monoclinic HfO2 (P21/c), Bi on Hf's site, net spin 0 μB at charge +1 and 1 μB at charge 0 by DD-r2SCAN (remark: one charge is never the lowest (negative U); such values missed their lab check) => luminescence band width at 0 K for capture of an electron by the defect with charge +1 0.66 eV
4H-SiC (P63mc), vacancy of Si next to a vacancy of Si, on the hexagonal site of Si and the hexagonal site of Si, net spin 6 μB at charge -2 and 5 μB at charge -3, in a metastable form at charge -2 by HISS (remark: the same atoms are lower as another defect; the spin is unsure; the pair isn't bound at some charges; such values missed their lab check) => luminescence band width at 0 K for capture of an electron by the defect with charge -2 0.35 eV, photoluminescence linewidth at 0 K for recombination of a valence-band hole with the defect in charge state -3 0.35 eV